{"formula": "Fr5HBr4", "sg": "No. 139", "xc": "r2SCAN+rVV10 shifted to the HSE06 gap", "onset of direct absorption at 1 per μm [eV]": 3.66, "computed onset above band gap [eV]": 0.31, "onset of direct absorption at 10 per μm [eV]": 4.64, "direct absorption at 589 nm [per μm]": 0.00, "efficiency of an ideal solar cell 0.5 μm thick by direct absorption [%]": 0.6}
{"formula": "Sc2AlCrO6", "sg": "R3", "xc": "r2SCAN+U shifted to the HSE06 gap", "onset of direct absorption at 1 per μm [eV]": 5.27, "computed onset above band gap [eV]": 0.04, "onset of direct absorption at 10 per μm [eV]": 6.42, "direct absorption at 589 nm [per μm]": 0.00, "efficiency of an ideal solar cell 0.5 μm thick by direct absorption [%]": 0.0}
{"formula": "V6O5F19", "sg": "P1", "xc": "r2SCAN+U+rVV10 shifted to the HSE06 gap", "onset of direct absorption at 1 per μm [eV]": 4.08, "computed onset above band gap [eV]": 0.56, "onset of direct absorption at 10 per μm [eV]": 4.13, "direct absorption at 589 nm [per μm]": 0.00, "efficiency of an ideal solar cell 0.5 μm thick by direct absorption [%]": 0.1}
{"formula": "NbCl4F", "sg": "P-1", "xc": "r2SCAN+rVV10 shifted to the HSE06 gap", "onset of direct absorption at 1 per μm [eV]": 3.78, "computed onset above band gap [eV]": 0.08, "onset of direct absorption at 10 per μm [eV]": 3.93, "direct absorption at 589 nm [per μm]": 0.00, "efficiency of an ideal solar cell 0.5 μm thick by direct absorption [%]": 0.4}
{"formula": "K3SmNb2O8", "sg": "No. 164", "xc": "r2SCAN shifted to the HSE06 gap", "remark": "4f levels left out", "onset of direct absorption at 1 per μm [eV]": 5.95, "computed onset above band gap [eV]": 0.07, "onset of direct absorption at 10 per μm [eV]": 6.35, "direct absorption at 589 nm [per μm]": 0.00, "efficiency of an ideal solar cell 0.5 μm thick by direct absorption [%]": 0.0}
{"formula": "CsGaH4", "sg": "No. 62", "xc": "r2SCAN shifted to the HSE06 gap", "onset of direct absorption at 1 per μm [eV]": 6.10, "computed onset above band gap [eV]": 0.15, "onset of direct absorption at 10 per μm [eV]": 6.36, "direct absorption at 589 nm [per μm]": 0.00, "efficiency of an ideal solar cell 0.5 μm thick by direct absorption [%]": 0.0}
{"formula": "C16H4F10N4", "sg": "P-1", "xc": "r2SCAN+rVV10 shifted to the HSE06 gap", "onset of direct absorption at 1 per μm [eV]": 3.63, "computed onset above band gap [eV]": 0.33, "onset of direct absorption at 10 per μm [eV]": 3.98, "direct absorption at 589 nm [per μm]": 0.00, "efficiency of an ideal solar cell 0.5 μm thick by direct absorption [%]": 0.8}
{"formula": "CsLaMnCl6", "sg": "P312", "xc": "r2SCAN+U+rVV10 shifted to the HSE06 gap", "onset of direct absorption at 1 per μm [eV]": 5.36, "computed onset above band gap [eV]": 0.04, "onset of direct absorption at 10 per μm [eV]": 6.47, "direct absorption at 589 nm [per μm]": 0.00, "efficiency of an ideal solar cell 0.5 μm thick by direct absorption [%]": 0.0}
{"formula": "C5H14Cl2N2O3Pt", "sg": "No. 2", "xc": "r2SCAN+rVV10 shifted to the HSE06 gap", "onset of direct absorption at 1 per μm [eV]": 4.65, "computed onset above band gap [eV]": 0.62, "onset of direct absorption at 10 per μm [eV]": 5.05, "direct absorption at 589 nm [per μm]": 0.00, "efficiency of an ideal solar cell 0.5 μm thick by direct absorption [%]": 0.0}
{"formula": "Ba3PbO4", "sg": "C2/m", "xc": "r2SCAN shifted to the HSE06 gap with spin–orbit coupling", "onset of direct absorption at 1 per μm [eV]": 3.53, "computed onset above band gap [eV]": 0.41, "onset of direct absorption at 10 per μm [eV]": 3.93, "direct absorption at 589 nm [per μm]": 0.00, "efficiency of an ideal solar cell 0.5 μm thick by direct absorption [%]": 1.0}
{"formula": "Zn(NO3)2·2H2O", "sg": "No. 14", "xc": "r2SCAN+rVV10 shifted to the HSE06 gap", "onset of direct absorption at 1 per μm [eV]": 5.71, "computed onset above band gap [eV]": 0.29, "onset of direct absorption at 10 per μm [eV]": 6.53, "direct absorption at 589 nm [per μm]": 0.00, "efficiency of an ideal solar cell 0.5 μm thick by direct absorption [%]": 0.0}
{"formula": "beta-Li3TaO4", "sg": "C2/c", "xc": "r2SCAN shifted to the HSE06 gap", "onset of direct absorption at 1 per μm [eV]": 6.42, "computed onset above band gap [eV]": 0.17, "onset of direct absorption at 10 per μm [eV]": 6.56, "direct absorption at 589 nm [per μm]": 0.00, "efficiency of an ideal solar cell 0.5 μm thick by direct absorption [%]": 0.0}
{"formula": "Ba2AtBrF2", "sg": "P4mm", "xc": "r2SCAN shifted to the HSE06 gap with spin–orbit coupling", "onset of direct absorption at 1 per μm [eV]": 4.50, "computed onset above band gap [eV]": 0.26, "onset of direct absorption at 10 per μm [eV]": 5.27, "direct absorption at 589 nm [per μm]": 0.00, "efficiency of an ideal solar cell 0.5 μm thick by direct absorption [%]": 0.0}
{"formula": "Sr4Nb2O9", "sg": "No. 71", "xc": "r2SCAN shifted to the HSE06 gap", "onset of direct absorption at 1 per μm [eV]": 4.85, "computed onset above band gap [eV]": 0.50, "onset of direct absorption at 10 per μm [eV]": 5.09, "direct absorption at 589 nm [per μm]": 0.00, "efficiency of an ideal solar cell 0.5 μm thick by direct absorption [%]": 0.0}
{"formula": "Li2SrNpF8", "sg": "No. 5", "xc": "r2SCAN shifted to the HSE06 gap", "onset of direct absorption at 1 per μm [eV]": 4.20, "computed onset above band gap [eV]": 0.14, "onset of direct absorption at 10 per μm [eV]": 7.09, "direct absorption at 589 nm [per μm]": 0.00, "efficiency of an ideal solar cell 0.5 μm thick by direct absorption [%]": 0.0}
{"formula": "KPbScCl6", "sg": "No. 163", "xc": "r2SCAN+rVV10 shifted to the HSE06 gap", "onset of direct absorption at 1 per μm [eV]": 5.06, "computed onset above band gap [eV]": 0.00, "onset of direct absorption at 10 per μm [eV]": 5.06, "direct absorption at 589 nm [per μm]": 0.00, "efficiency of an ideal solar cell 0.5 μm thick by direct absorption [%]": 0.0}
{"formula": "Na2U2O7", "sg": "C2/m", "xc": "r2SCAN shifted to the HSE06 gap with spin–orbit coupling", "onset of direct absorption at 1 per μm [eV]": 3.51, "computed onset above band gap [eV]": 0.39, "onset of direct absorption at 10 per μm [eV]": 4.25, "direct absorption at 589 nm [per μm]": 0.00, "efficiency of an ideal solar cell 0.5 μm thick by direct absorption [%]": 1.2}
{"formula": "K3NpSi2O8", "sg": "No. 12", "xc": "r2SCAN shifted to the HSE06 gap", "onset of direct absorption at 1 per μm [eV]": 3.36, "computed onset above band gap [eV]": 0.21, "onset of direct absorption at 10 per μm [eV]": 4.36, "direct absorption at 589 nm [per μm]": 0.00, "efficiency of an ideal solar cell 0.5 μm thick by direct absorption [%]": 1.4}
{"formula": "BaHo2CuO5", "sg": "No. 62", "xc": "r2SCAN shifted to the HSE06 gap", "remark": "4f levels left out", "onset of direct absorption at 1 per μm [eV]": 3.76, "computed onset above band gap [eV]": 0.01, "onset of direct absorption at 10 per μm [eV]": 3.81, "direct absorption at 589 nm [per μm]": 0.00, "efficiency of an ideal solar cell 0.5 μm thick by direct absorption [%]": 0.4}
{"formula": "C16H10N4O8Zn2", "sg": "No. 14", "xc": "r2SCAN+rVV10 shifted to the HSE06 gap", "onset of direct absorption at 1 per μm [eV]": 3.41, "computed onset above band gap [eV]": 0.22, "onset of direct absorption at 10 per μm [eV]": 3.71, "direct absorption at 589 nm [per μm]": 0.00, "efficiency of an ideal solar cell 0.5 μm thick by direct absorption [%]": 1.9}
{"formula": "MgInUCl6", "sg": "No. 163", "xc": "r2SCAN+U shifted to the HSE06 gap", "onset of direct absorption at 1 per μm [eV]": 3.07, "computed onset above band gap [eV]": 0.02, "onset of direct absorption at 10 per μm [eV]": 3.40, "direct absorption at 589 nm [per μm]": 0.00, "efficiency of an ideal solar cell 0.5 μm thick by direct absorption [%]": 3.7}
{"formula": "K4MgW3O12", "sg": "No. 2", "xc": "r2SCAN shifted to the HSE06 gap", "onset of direct absorption at 1 per μm [eV]": 6.53, "computed onset above band gap [eV]": 0.13, "onset of direct absorption at 10 per μm [eV]": 6.60, "direct absorption at 589 nm [per μm]": 0.00, "efficiency of an ideal solar cell 0.5 μm thick by direct absorption [%]": 0.0}
{"formula": "C8H6ClNO3", "sg": "P43", "xc": "r2SCAN+rVV10 shifted to the HSE06 gap", "onset of direct absorption at 1 per μm [eV]": 5.35, "computed onset above band gap [eV]": 0.20, "onset of direct absorption at 10 per μm [eV]": 5.55, "direct absorption at 589 nm [per μm]": 0.00, "efficiency of an ideal solar cell 0.5 μm thick by direct absorption [%]": 0.0}
{"formula": "LiScO2", "sg": "No. 141", "xc": "r2SCAN shifted to the HSE06 gap", "onset of direct absorption at 1 per μm [eV]": 6.39, "computed onset above band gap [eV]": 0.64, "onset of direct absorption at 10 per μm [eV]": 6.68, "direct absorption at 589 nm [per μm]": 0.00, "efficiency of an ideal solar cell 0.5 μm thick by direct absorption [%]": 0.0}
{"formula": "Rb3PrPm2S6", "sg": "No. 12", "xc": "r2SCAN+rVV10 shifted to the HSE06 gap", "remark": "4f levels left out", "onset of direct absorption at 1 per μm [eV]": 3.59, "computed onset above band gap [eV]": 0.46, "onset of direct absorption at 10 per μm [eV]": 3.69, "direct absorption at 589 nm [per μm]": 0.00, "efficiency of an ideal solar cell 0.5 μm thick by direct absorption [%]": 0.8}
{"formula": "Ba3PrRhO6", "sg": "No. 167", "xc": "r2SCAN shifted to the HSE06 gap", "remark": "4f levels left out", "onset of direct absorption at 1 per μm [eV]": 3.64, "computed onset above band gap [eV]": 0.09, "onset of direct absorption at 10 per μm [eV]": 3.87, "direct absorption at 589 nm [per μm]": 0.00, "efficiency of an ideal solar cell 0.5 μm thick by direct absorption [%]": 0.7}
{"formula": "Sr3TiO5", "sg": "I4/mcm", "xc": "r2SCAN shifted to the HSE06 gap", "onset of direct absorption at 1 per μm [eV]": 4.91, "computed onset above band gap [eV]": 0.31, "onset of direct absorption at 10 per μm [eV]": 5.26, "direct absorption at 589 nm [per μm]": 0.00, "efficiency of an ideal solar cell 0.5 μm thick by direct absorption [%]": 0.0}
{"formula": "C10H18O6Zn", "sg": "P21/c", "xc": "r2SCAN+rVV10 shifted to the HSE06 gap", "onset of direct absorption at 1 per μm [eV]": 4.30, "computed onset above band gap [eV]": 0.12, "onset of direct absorption at 10 per μm [eV]": 4.53, "direct absorption at 589 nm [per μm]": 0.00, "efficiency of an ideal solar cell 0.5 μm thick by direct absorption [%]": 0.0}
{"formula": "Ca3Cd3PdO8", "sg": "No. 166", "xc": "r2SCAN shifted to the HSE06 gap", "onset of direct absorption at 1 per μm [eV]": 3.79, "computed onset above band gap [eV]": 0.69, "onset of direct absorption at 10 per μm [eV]": 4.43, "direct absorption at 589 nm [per μm]": 0.00, "efficiency of an ideal solar cell 0.5 μm thick by direct absorption [%]": 0.3}
{"formula": "C8H6Br4", "sg": "No. 14", "xc": "r2SCAN+rVV10 shifted to the HSE06 gap", "onset of direct absorption at 1 per μm [eV]": 4.16, "computed onset above band gap [eV]": 0.06, "onset of direct absorption at 10 per μm [eV]": 4.22, "direct absorption at 589 nm [per μm]": 0.00, "efficiency of an ideal solar cell 0.5 μm thick by direct absorption [%]": 0.0}
{"formula": "Ti2VO6", "sg": "No. 136", "xc": "r2SCAN+U shifted to the HSE06 gap", "onset of direct absorption at 1 per μm [eV]": 2.88, "computed onset above band gap [eV]": 0.09, "onset of direct absorption at 10 per μm [eV]": 3.99, "direct absorption at 589 nm [per μm]": 0.00, "efficiency of an ideal solar cell 0.5 μm thick by direct absorption [%]": 4.9}
{"formula": "Lu2NCl3", "sg": "No. 12", "xc": "r2SCAN+rVV10 shifted to the HSE06 gap", "onset of direct absorption at 1 per μm [eV]": 3.92, "computed onset above band gap [eV]": 0.80, "onset of direct absorption at 10 per μm [eV]": 4.68, "direct absorption at 589 nm [per μm]": 0.00, "efficiency of an ideal solar cell 0.5 μm thick by direct absorption [%]": 0.1}